When an O atom (in HMgO; bonded to H and Mg) of the adsorbed product of the step O-Mg(C5H5)* + H2O → O-Mg(OH)* + CpH (earlier: MgCp2 binds at O-H and loses Cp as CpH) on hydroxylated MgO(111), with 13.1 bridging OH per nm² (coverage 1.09 per nm²) is calculated with HSE06 ΔSCF on r2SCAN+rVV10 geometries (remark: its lab check passed, but had no case like this; the product may have lower forms), the core-level O 1s binding energy (from the vacuum level of the adsorbate-free surface, calibrated to one measured line) is 533.53 eV and the core-level O 1s binding-energy shift (relative to the substrate's own line) is 1.44 eV.